Crystal & Space group & System & Theory & Remark & Result \\
\hline
Si2 Zr1 & #63 & one C atom captured by the Si monovacancy, the lowest of the inequivalent Si sites, C next to 2 Si & PBEsol on rescaled r²SCAN geometries & not checked against measurements & interstitial C–vacancy binding energy without zero-point correction (positive = attractive) 1.78 eV; C–vacancy binding energy (relative to interstitial C, positive for attraction, with r2SCAN ZPE correction) 1.84 eV \\
N1 Nb1 & #187 & one C atom captured by the N monovacancy, C next to 6 Nb and 2 N & r²SCAN+rVV10 on rescaled r²SCAN geometries & not checked against measurements & interstitial C–vacancy binding energy without zero-point correction (positive = attractive) 8.14 eV; C–vacancy binding energy (relative to interstitial C, positive for attraction, with r2SCAN ZPE correction) 8.17 eV \\
Nb1 Si2 & #180 & one C atom captured by the Nb monovacancy, C next to 4 Si & r2SCAN & not checked against measurements & interstitial C–vacancy binding energy without zero-point correction (positive = attractive) 1.06 eV; ZPE-corrected binding energy of interstitial carbon to the vacancy (positive for attraction) 1.05 eV \\